| Compound | Case | Method | Remark | Core-level Ga 2p binding-energy shift (relative to its element's mean in the defect-free film) [eV] |
|---|---|---|---|---|
| amorphous InGaZnO4 of low density (5.53 g/cm³) | Ga atom (neighbours O at 1.80, 1.82 and 1.86 Å; H at 1.69 Å; nearest metal Ga at 3.15 Å; 1.69 Å from the defect) at an O vacancy holding one H (charge -1; as H on metal; the missing O was bonded to 3 In and 1 Ga; nearest metals Zn at 1.4 Å, In at 1.8 Å, In at 2.3 Å, Ga at 3.0 Å and Ga at 3.5 Å) | r²SCAN ΔSCF | not checked against measurements; a learned potential made the glass; metals trap two of the electrons, and in HSE06 such forms are almost never as stable as charge +1; includes a lasting rearrangement of the glass; without the cell's charged background, about 0.2 eV higher per unit of positive charge | 0.07 |